formula & space group & case & theory & remark & result \\
\hline
hydroxylated bixbyite In2O3(111), with 3.4 bridging OH per nm², after adsorbing 0.6 HF per nm² & - & removal of one surface atom as H2O(g), 1.78 nm² cell & r2SCAN+rVV10 & not checked against measurements; an upper bound & E_rem, lowest value among the sites found, any ligands sourced from the surface 1.54 eV \\
V_O near the HfO2/Si(001) interface & - & 3.2 Å into the amorphous HfO2 from interface 2, the lower (001) face of Si against HfO2, at a site bonded to 3 Hf & HSE06 & one site in one model; shallow levels aren't counted; a lower structure may be missing & stable defect charge at E_F − E_V = 0, with E_V that of Si 2 e; q at E_F = E_CBM of Si 0.00 e \\
bare Ru(0001) & - & F atom (in F5Mo; bonded to Mo) of the adsorbed product of the step MoF6 → MoF5* + F*, coverage 0.99 per nm² & r2SCAN+rVV10 & the product may have lower forms & d(F–Mo) 1.84 angstrom; Δz above the uppermost heavy atom of the adsorbate-free surface 3.4 angstrom \\
Ag_2 on fully CH3-terminated Si(111) (one CH3 on each top Si atom) & - & unreacted with the surface & rev-vdW-DF2 & the same calculation in r2SCAN+rVV10 missed its lab check; may include a change of the surface itself; the flat form may be barely stable, or a saddle & energy of the heaped or upright form less the flat-lying form -0.08 eV \\
gaseous WCl2Br2 & - & name: dibromodichlorotungsten & binary-encounter-Bethe (BEB) theory on Hartree-Fock orbitals with an ωB97M-V threshold & not checked against measurements; Hartree-Fock's electronic state may differ from DFT's & ionization rate constant K_iz for Maxwellian electrons at T_e = 2 eV 5.2e-16 m³/s; ionization rate constant K_iz for Maxwellian electrons at T_e = 3 eV 3.9e-15 m³/s; ionization rate constant K_iz for Maxwellian electrons at T_e = 5 eV 2.5e-14 m³/s; ionization rate constant K_iz for Maxwellian electrons at T_e = 10 eV 1.3e-13 m³/s \\
beta-Ga2O3 & C2/m & vacancy of Ga, charge -1, spin 1, on the Ga site with 4 O at a mean 1.84 Å, about C2h symmetry, nucleus: Ga with 4 O at 1.82 to 1.88 Å, 3.24 Å from the atom with the most spin, mean of 4 alike & HSE06 & the isotropic part lacks core polarization & ⁶⁹Ga A-tensor eigenvalue of least magnitude -1.13 MHz; gallium-69 hyperfine parameter along the principal axis of second-strongest coupling -1.70 MHz; ⁶⁹Ga principal hyperfine coupling constant (largest in magnitude) -1.77 MHz \\
non-crystalline InGaZnO4 bearing 6.9 surface OH groups per nm² & - & reaction O-H* + SiHCl3 → O-SiHCl2* + HCl (first ligand exchange), 1.16 nm² cell & r2SCAN+rVV10 & not checked against measurements; includes a rearrangement of the surface; one patch of a glass that a learned potential made; other bonds change too & reactant adsorption energy (negative if bound) -1.35 eV \\
oxygen atom at a regular site near the amorphous Al2O3/amorphous InGa3Zn2O8 interface & - & 3.1 Å into the amorphous Al2O3 from interface 2, total charge +1, reaction: O-H → H on another O, sought towards the channel's middle & r2SCAN + harmonic transition-state theory & one path at one site in one model; only H's modes are counted; no tunnelling; not checked against measurements & k_H/k_D for the reverse reaction at 125 °C 3.6; k_H/k_D for the reverse reaction at 400 °C 2.3 \\